DFT (r2SCAN) gives Ga$_4$AuNiY$_2$ (space group Amm2, orthorhombic) an electronic DOS at the Fermi energy of 0.23 per eV per atom.